| formula | space group | system | functional | N(E) within ~0.4 eV of E_F [states/eV per atom] |
|---|---|---|---|---|
| YMn4Si2 | Cmmm | neutral Y interstitial, 28-atom cell | SCAN | 0.612 |